First-principles data

CrP2 (No. 187) | PBEsol | elastic constant C44 99.11 GPa | Poisson's ratio νH in the Hill approximation 0.270 | longitudinal wave speed cL in a polycrystal 7.529 km s⁻¹ | vt (polycrystal) 4.224 km s⁻¹ | Debye temperature from elastic constants 581.5 K
Fe2NiRu5 (No. 139) | PET-OMat-S (machine-learned potential) | elastic constant C44 178.3 GPa | Poisson's ratio νH in the Hill approximation 0.207 | longitudinal wave speed cL in a polycrystal 5.762 km s⁻¹ | vt (polycrystal) 3.504 km s⁻¹ | Debye temperature from elastic constants 494.5 K
V2CuGa (P4/mmm) | PET-OMat-S (machine-learned potential) | elastic constant C44 111.7 GPa | Poisson's ratio νH in the Hill approximation 0.309
HfNbCN (No. 123) | PET-OMAD-S (machine-learned potential) | elastic constant C44 108.0 GPa | Poisson's ratio νH in the Hill approximation 0.250 | longitudinal wave speed cL in a polycrystal 6.525 km s⁻¹ | vt (polycrystal) 3.768 km s⁻¹ | Debye temperature from elastic constants 555.8 K
Al5P2As2Bi (No. 160) | optB88-vdW | elastic constant C44 32.41 GPa | Poisson's ratio νH in the Hill approximation 0.258 | longitudinal wave speed cL in a polycrystal 5.420 km s⁻¹ | vt (polycrystal) 3.097 km s⁻¹ | Debye temperature from elastic constants 354.9 K
Al4N3P (No. 156) | PET-OMat-S (machine-learned potential) | elastic constant C44 75.07 GPa | Poisson's ratio νH in the Hill approximation 0.264 | Vickers hardness HV from an empirical formula 12.04 GPa | longitudinal wave speed cL in a polycrystal 9.141 km s⁻¹ | vt (polycrystal) 5.177 km s⁻¹ | Debye temperature from elastic constants 736.0 K
HfZrMoGa (No. 99) | SevenNet-0 (machine-learned potential) | elastic constant C44 33.62 GPa | Poisson's ratio νH in the Hill approximation 0.419 | longitudinal wave speed cL in a polycrystal 4.166 km s⁻¹ | vt (polycrystal) 1.558 km s⁻¹ | Debye temperature from elastic constants 196.9 K
Hf2Nb2CN3 (P4mm) | PET-OMAD-S (machine-learned potential) | elastic constant C44 118.8 GPa | Poisson's ratio νH in the Hill approximation 0.244 | longitudinal wave speed cL in a polycrystal 6.483 km s⁻¹ | vt (polycrystal) 3.774 km s⁻¹ | Debye temperature from elastic constants 558.0 K